First-principles data

Task: estimate the PBEsol+DMFT result for VNi6Si [P4/mmm].
Answer: largest lasting moment of a d shell in the paramagnet 0.356 μB and largest instantaneous moment of a d shell 1.891 μB

Task: estimate the PBEsol+DMFT result for the (1 1 1) surface plane of Co-Ni compound Co3Ni [Pm-3m, No. 221] (4.0 Å thick film).
Answer: largest lasting moment of a d shell in the paramagnet 1.058 μB, largest instantaneous moment of a d shell 1.697 μB and mass enhancement of the quasiparticles 2.762

Q: What does PBEsol+DMFT give for the Co-Pt-Cu compound Co5Pt6Cu [Cmmm, No. 65]?
A: The largest lasting moment of a d shell in the paramagnet is 1.316 μB, the largest instantaneous moment of a d shell is 1.810 μB and the mass enhancement of the quasiparticles is 2.797.

Q: What does PBEsol+DMFT give for the (1 0 0) surface plane of barium manganese iridium arsenide BaMnIrAs2 [I-4m2, No. 119] (3.9 Å thick film) (remark: not the ground state)?
A: The largest lasting moment of a d shell in the paramagnet is 3.854 μB and the largest instantaneous moment of a d shell is 3.950 μB.

Q: What does PBEsol+DMFT give for the Ti-Ir-Co compound Ti6IrCo [I4/mmm, No. 139]?
A: The largest lasting moment of a d shell in the paramagnet is 0.579 μB, the largest instantaneous moment of a d shell is 1.672 μB and the mass enhancement of the quasiparticles is 1.416.

Q: What does PBEsol+DMFT give for a Fe-for-Co substitution in Sr-Co-Ga compound SrCo2Ga9 [P6/mmm, No. 191] (1/4 substitution)?
A: The largest lasting moment of a d shell in the paramagnet is 0.211 μB and the largest instantaneous moment of a d shell is 1.669 μB.

Task: estimate the PBEsol+DMFT result for the Mg-Rh-Al compound MgRh2Al [P4/mmm, No. 123].
Answer: largest lasting moment of a d shell in the paramagnet 0.044 μB, largest instantaneous moment of a d shell 1.064 μB and mass enhancement of the quasiparticles 1.094

Task: estimate the PBEsol+DMFT result for Sc2V2GeSi [P4mm].
Answer: largest lasting moment of a d shell in the paramagnet 0.295 μB and largest instantaneous moment of a d shell 1.891 μB

Task: estimate the PBEsol+DMFT result for S substituting for P in CrP [P-6m2] (12.5% S).
Answer: largest lasting moment of a d shell in the paramagnet 0.180 μB and largest instantaneous moment of a d shell 1.888 μB

Q: What does PBEsol+DMFT give for the Ru-Al compound Ru4Al [I4/m, No. 87]?
A: The largest lasting moment of a d shell in the paramagnet is 0.193 μB, the largest instantaneous moment of a d shell is 1.574 μB and the mass enhancement of the quasiparticles is 1.262.

Q: What does PBEsol+DMFT give for an In-for-Sb substitution in zirconium copper antimonide Zr6CuSb2 [P-62m, No. 189] (with 25% indium)?
A: The largest lasting moment of a d shell in the paramagnet is 0.011 μB and the largest instantaneous moment of a d shell is 0.530 μB.

Q: What does PBEsol+DMFT give for OSi3Ti5 [P6_3/mcm, No. 193]?
A: The largest lasting moment of a d shell in the paramagnet is 0.129 μB and the largest instantaneous moment of a d shell is 1.643 μB.

Q: What does PBEsol+DMFT give for L12 FePd3 [Pm-3m]?
A: The largest lasting moment of a d shell in the paramagnet is 2.988 μB and the largest instantaneous moment of a d shell is 3.098 μB.

Task: estimate the PBEsol+DMFT result for the cesium vanadium bromide Cs2VBr6 [Fm-3m, No. 225].
Answer: largest lasting moment of a d shell in the paramagnet 1.116 μB and largest instantaneous moment of a d shell 1.741 μB

Task: estimate the PBEsol+DMFT result for MnNa2O4Si [Pc, No. 7].
Answer: largest lasting moment of a d shell in the paramagnet 4.831 μB and largest instantaneous moment of a d shell 4.848 μB

Task: estimate the PBEsol+DMFT result for a neutral B vacancy in CaRu2BGe2 [P4/mmm] (24-atom cell).
Answer: largest lasting moment of a d shell in the paramagnet 0.057 μB and largest instantaneous moment of a d shell 1.431 μB

Task: estimate the PBEsol+DMFT result for an O-for-F substitution in strontium palladium fluoride SrPdF6 [R-3m, No. 166] (1/24 substitution).
Answer: largest lasting moment of a d shell in the paramagnet 0.115 μB and largest instantaneous moment of a d shell 1.106 μB

Task: estimate the PBEsol+DMFT result for a Zn-for-Co substitution in L12-ordered CoPt3 (1/8 substitution).
Answer: largest lasting moment of a d shell in the paramagnet 1.733 μB and largest instantaneous moment of a d shell 1.963 μB

Q: What does PBEsol+DMFT give for a Zr-for-Sr substitution in cubic perovskite FeO3Sr [Pm-3m, No. 221] (1/7 substitution)?
A: The largest lasting moment of a d shell in the paramagnet is 4.117 μB and the largest instantaneous moment of a d shell is 4.225 μB.

Q: What does PBEsol+DMFT give for the nickel vanadium oxide Ni2V2O7 [C2/m, No. 12]?
A: The largest lasting moment of a d shell in the paramagnet is 1.850 μB and the largest instantaneous moment of a d shell is 1.896 μB.

Q: What does PBEsol+DMFT give for the Ni-Al-Ga compound Ni3Al3Ga [R-3m, No. 166]?
A: The largest lasting moment of a d shell in the paramagnet is 0.041 μB, the largest instantaneous moment of a d shell is 0.932 μB and the mass enhancement of the quasiparticles is 1.117.

Q: What does PBEsol+DMFT give for the Mn-Fe-Ni compound MnFe2Ni3 [P4/mmm, No. 123]?
A: The largest lasting moment of a d shell in the paramagnet is 2.305 μB and the largest instantaneous moment of a d shell is 2.861 μB.

Q: What does PBEsol+DMFT give for Ti4NiZn [P4/mmm]?
A: The largest lasting moment of a d shell in the paramagnet is 0.126 μB, the largest instantaneous moment of a d shell is 1.694 μB and the mass enhancement of the quasiparticles is 1.205.

Q: What does PBEsol+DMFT give for a Hf-for-Sc substitution in Sc-Fe-Co compound Sc2FeCo3 [R-3m, No. 166] (1/8 substitution)?
A: The largest lasting moment of a d shell in the paramagnet is 1.450 μB and the largest instantaneous moment of a d shell is 2.176 μB.